Simulation summary

Formula; Case; Method; Remark; Result; measured
AlN; oxygen–magnesium complex (ON–MgAl), q = 0; r2SCAN; such values missed their lab check; mean initial-state N 1s binding energy shift of 2 atoms at 3.9 Å from the defect centre, relative to the pristine crystal 0.15 eV; -
In2O3 with an amorphous structure; "O atom (of a hydroxyl; neighbours In at 2.13 Å (which has 6 O), In at 2.29 Å (6 O), In at 2.36 Å (6 O); H at 0.997 Å; 1.0 Å from the defect) at interstitial H (charge -1; as a hydroxyl; nearest metals In at 2.6 Å, In at 2.7 Å, In at 2.8 Å, In at 2.9 Å and In at 2.9 Å)"; HSE06 on r2SCAN geometries; "such values missed their lab check; a learned potential made the glass; it may ionize in a larger cell; metals trap two of the electrons, and in HSE06 such forms are almost never as stable as charge +1; includes a lasting rearrangement of the glass"; "C_Q(¹⁷O) -4.48 MHz; ηQ 0.32"; -
amorphous SiO2 with 4.1 OH per nm²; reaction OH* + pyrrole → NC4H4* + H2O, 1.45 nm² cell, gas at 10 Pa; transition-state theory on ωB97M-V//r2SCAN+rVV10; "r2SCAN+rVV10 missed its lab check on sticking probabilities; an approximate top, which may be no true saddle; one patch of a glass that a learned potential made; the slab has a lower form"; "log10(k_rev/s⁻¹) at 250 °C 7.7; log10 of the reaction probability at 250 °C -13.2"; -
gas-phase dissociative electron attachment e⁻ + Mo(allyl)3 → Mo(allyl)2 + allyl⁻; -; PBE0-D3(BJ)//ωB97X-D3(BJ); "not checked against measurements; a ground state's spin is unsure"; thermodynamic threshold energy at 0 K 2.12 eV; -
reaction AlH3(N(CH3)3)* → AlH2(N(CH3)3)* + H* on Al/Ni-terminated NiAl(110) precovered with 22.4 Ni per nm²; A = 0.94 nm²; optB88-vdW//rev-vdW-DF2; the same calculation in rev-vdW-DF2 missed its lab check on clean surfaces' barriers; "saddle-point energy with respect to the gaseous reactant -2.96 eV; transition-state energy relative to that on the clean surface, both referenced to the gas phase -1.25 eV"; -
blue gold (AuIn2); -; r2SCAN; -; cell parameter a 6.571 Å; a = 6.52 Å (fluorite, 298 K)
the gas-phase dissociative electron attachment e⁻ + ZrCpMe → ZrMe + Cp⁻; -; CCSD(T)//ωB97X-D3(BJ); "not checked against measurements; a ground state's spin is unsure; spin-contaminated"; thermodynamic threshold energy at 0 K 2.80 eV; -
structurally rearranged OH-functionalized amorphous InGaZnO4 surface following OH-to-Cl ligand exchange at 5.2 nm⁻²; removal of one surface atom as InCl3(g), cell area 1.16 nm²; RPBE//r2SCAN+rVV10; "not checked against measurements; a rebuilt layer, which a real surface needn't reach; an upper bound; one patch of a glass that a learned potential made"; energy cost of removal at the easiest site found, with any ligands abstracted from the surface 3.47 eV; -
porous OSG low-k dielectric (SiCOH) with Si:CH3 = 3:2 (represented by Si27C18O45H54); reaction Si-O + NH3 → Si-NH2 + H-O of one molecule with one Si-O bond, for one reaction site picked to give a low-energy product, where O joining 2 Si at 138° is displaced from Si bonded to 3 O and 1 C, breaking a 1.63 Å bond; r2SCAN+rVV10; "barely checked against measurements; the glass is a bond-switching model; probably about 0.2 eV too low, to judge by coupled cluster on molecules"; "saddle-point energy (isolated molecule + pristine glass taken as zero) 1.33 eV; energy barrier relative to the most stable pre-reaction complex at the bond 1.69 eV"; -
the reaction CH3CH2I* → CH3CHI* + H* on Cu(111); -; rev-vdW-DF2; this method missed its lab check; "intrinsic activation energy of the surface step, from the adsorbed reactant 1.50 eV; saddle-point energy with respect to the gaseous reactant 0.83 eV"; -
clean (110) facet of W; "reaction MoO2Cl2 → MoOCl2* + O* at a full inhibitor layer of pyridine (bound by pyridine → C5H4N* + ½ H2; 4.7 per nm²), supercell area 1.48 nm², p_gas = 10 Pa"; transition-state theory on rev-vdW-DF2//r2SCAN+rVV10; "not checked against measurements; from a constrained structure, not a true saddle; the adsorbed precursor is ionized, so this holds only at about one per cell; the inhibitors move aside, over an unknown barrier; the rate leaves out the wait in a deeper state, so may be far too fast; the top may be a constrained point on the way into the layer; with estimated vibrations"; "Arrhenius Ea of the reaction from the adsorbed state at 400 °C 0.61 eV; log10 k_fwd (k_fwd in s⁻¹, adsorbed reactant) at 400 °C 7.5; lg(rf / s⁻¹) per site, reverse reaction excluded, T = 400 °C 0.3"; -
CFCl⁻ formation by electron attachment to gas-phase CF2Cl with loss of a neutral fluorine atom; -; r2SCAN-D4//ωB97X-D3(BJ); not checked against measurements; thermodynamic threshold energy at 0 K 3.00 eV; -
aqueous-phase reaction of GeH3-OH with HF and H3O⁺ that breaks the Ge–O bond; extra explicit H2O: 3, etchant: 1 mol/L, preassociated, mechanism: associative; PBE0-D3(BJ)/SMD//B3LYP-D4; this method missed its lab check; "G(reactant complex) − G(separated reactants) at 25 °C 13.0 kJ mol⁻¹; Gibbs free energy of the intermediate (adduct) relative to the separated reactants at 25 °C 10.3 kJ mol⁻¹; ΔG_TS2 relative to the free reactants (Ge-O breaking, T = 25 °C) 13.5 kJ mol⁻¹; ΔGPC relative to isolated reactants (T = 25 °C) 2.9 kJ mol⁻¹"; -
(0001) Al0.25Ga0.75N capped with Al2O3; "O vacancy with added 2 F (charge 0; 1.2 Å into the amorphous Al2O3 from the interface at the N face (000-1) of Al0.25Ga0.75N; nearest its centre are F at 1.0 Å, F at 1.2 Å and Al at 1.7 Å) in a stack"; PBEsol on HSE06 geometries; "atoms' shifts narrowly missed their lab check; one small model of the interface; the glass has partly ordered"; "defect-induced O 1s BE shift in the initial-state approximation (one atom, 3.3 Å from the defect center) 0.00 eV; defect-induced initial-state Al 2p binding-energy shift for one atom 3.3 Å from the defect center (lower-valued of 2 site types at that distance) 0.06 eV; defect-induced initial-state Al 2p binding-energy shift for one atom 3.3 Å from the defect center (higher-valued of 2 site types at that distance) 0.27 eV; defect-induced O 1s BE shift in the initial-state approximation (one atom, 3.4 Å from the defect center) -0.34 eV; defect-induced O 1s BE shift in the initial-state approximation (one atom, 3.6 Å from the defect center) 0.13 eV; defect-induced Al 2p BE shift in the initial-state approximation (one atom, 3.7 Å from the defect center) 0.15 eV"; -
isolated neutral F–In atom pair; lowest-energy state found, with respect to the isolated atoms; scalar-relativistic ωB97M-V; not checked against measurements; "interaction energy ΔE_int at 0.2 Å 8195.8 eV; interaction energy ΔE_int at 0.25 Å 5048.3 eV; interaction energy ΔE_int at 0.3 Å 3306.8 eV; interaction energy ΔE_int at 0.35 Å 2291.2 eV; interaction energy ΔE_int at 0.4 Å 1651.2 eV; interaction energy ΔE_int at 0.45 Å 1205.6 eV"; -
gaseous RuI2(CO)4; name: tetracarbonyldiiodoruthenium; binary-encounter-Bethe (BEB) theory on Hartree-Fock orbitals with an ωB97M-V threshold; "not checked against measurements; Hartree-Fock's electronic state may differ from DFT's"; "total ionization cross section at an incident electron energy of 70 eV 24.0 Å²; total ionization cross section at an incident electron energy of 100 eV 23.3 Å²; total ionization cross section at an incident electron energy of 200 eV 18.7 Å²; total ionization cross section at an incident electron energy of 500 eV 11.1 Å²; total ionization cross section at an incident electron energy of 1000 eV 6.81 Å²"; -
3L-MoS2 with AbA/CaC/AbA stacking order; sites labeled bottom to top, uppercase for anions and lowercase for cations; HSE06 on r2SCAN+rVV10 geometries; not checked against measurements; "proportion of the conduction-band-edge state localised in layer 2 from the bottom 100 %; proportion of the conduction-band-edge state localised in layer 3 from the bottom 0.00 %"; -
tetragonal-phase (P4mm) KNbO3(001) with SrO-terminated SrVO3(001) top and bottom contacts shorted together; thickness 17 cation planes, terminated by NbO2, SrVO3 in the cubic perovskite structure strained to match the ferroelectric, abrupt junctions, single-domain state; r2SCAN+rVV10; "not checked against measurements; sensitive to the k-mesh; carriers spilled into the film in r2SCAN+rVV10, so barriers and fields reflect a pinned band edge, not the interface"; out-of-plane electric field E_film (negative if opposed to the polarization P) -0.3 MV/cm; -
Si(111), with one H on each top Si atom; "band of the rock of CH3 bonded to N (mixed with the rock of CH3 bonded to C; the higher in wavenumber of 2 such; 3 modes per cell) at the reacting site after the step Si-H* + Hf(NEtMe)4 → Si-Hf(NEtMe)3* + HNEtMe, 1.2 nm² cell"; PBEsol; "not checked against measurements; the product may have lower forms; rough, from few k-points"; sum of the two in-plane components of the infrared intensity per cell 200 km/mol; -
CO adsorbed on Ni/Si-terminated NiSi(010) (axes b < a < c); -; r2SCAN+rVV10//rev-vdW-DF2; the same calculation in rev-vdW-DF2 missed its lab check on binding energies; "adsorption Gibbs free energy ΔG_ads(T, p) at T = 200 °C and p = 10 Pa, harmonic approximation -0.21 eV; adsorption Gibbs free energy ΔG_ads(T, p) at T = 300 °C and p = 10 Pa, harmonic approximation 0.01 eV; adsorption Gibbs free energy ΔG_ads(T, p) at T = 400 °C and p = 10 Pa, harmonic approximation 0.24 eV"; -
non-crystalline In-Ga oxide of metal composition In:Ga = 3:1; O atom (bonded to 2 In and 1 Ga at 1.81 to 2.18 Å), quenched sample no. 1, free of defects; r2SCAN; "such values missed their lab check; a learned potential made the glass; the sign means little, as η is near 1"; "C_Q(¹⁷O) 4.64 MHz; ηQ 0.97"; -
dissociative electron attachment to gas-phase CF3CH=CHCF3 forming CF3CHCHCF2⁻ + F; parent molecule: (E)-1,1,1,4,4,4-hexafluoro-2-butene; CCSD(T)//ωB97X-D3(BJ); not checked against measurements; thermodynamic threshold energy at 0 K 3.33 eV; -
the aqueous conversion of [Cu(C2H7NO)(H2O)4]²⁺ (octahedral, doublet, ligand bound by 1 alcohol OH and 1 amine N, protonated at coordinated alcohol O) to [Cu(C2H7NO)(H2O)5]²⁺ (octahedral, doublet, ligand bound by 1 amine N, protonated at alcohol O); "balanced by liquid water; ligand, in any protonation state: ethanolamine"; r2SCAN-D4/SMD//B3LYP-D4 with no outer waters; not checked against measurements; standard Gibbs free energy change at 25 °C 16.8 kJ mol⁻¹; -
thermal ALD of molybdenum films on Mo(110) from Mo(C6H6)(CO)3, with H2O2 as the second reactant; doses: 10 Pa for 2 s then 100 Pa for 10 s, with 5 s purges; a mean-field microkinetic model on r2SCAN+rVV10//rev-vdW-DF2 (worse than guessing on published processes); "this model missed its lab check; the model has no sink for the precursor's carbon, so any that stays limits growth; saturation is unsure, as dense layers rebuild the surface; no growth of Mo, with solid MoO2 favoured; that may be false, as this functional puts deposition too far uphill; the lack of growth may be false, as a ligand can't leave in the model"; "net Mo GPC at 100 °C 0.00 atoms/nm²; net Mo GPC at 200 °C 0.00 atoms/nm²"; -